{"compound": "WMo", "space_group": "Cmmm", "system": "-4.5% biaxial strain in the (001) plane", "method": "DFT (PBEsol)", "cell length a [Å]": 2.997, "cell length b [Å]": 4.245, "unit-cell parameter c [Å]": 4.628, "density [g/cc]": 15.78, "average nearest-neighbor distance [Å]": 2.598, "min. Mo–1NN distance [Å]": 2.598}
{"compound": "kochkarite (PbBi4Te7)", "system": "biaxial ε_∥ = -1.5%, (0001) plane", "method": "PBE+D3(BJ)", "cell length a [Å]": 4.343, "unit-cell parameter c [Å]": 24.20, "density [g/cc]": 8.134, "average nearest-neighbor distance [Å]": 3.104, "min. Bi–1NN distance [Å]": 3.053, "longest Bi–neighbour distance in the first coordination sphere [Å]": 3.231, "lab value": "unstrained PbBi4Te7 (kochkarite, P-3m1): density 7.94 g/cm³ (measured specific gravity, natural mineral); unstrained PbBi4Te7 (GeSb4Te7 type, trigonal, P-3m1): a = 4.42 Å"}